First-principles data

crystal & symmetry & theory & CBM effective mass [m0] \\
\hline
SnGeSi10 & Cm & PBEsol & 0.26 \\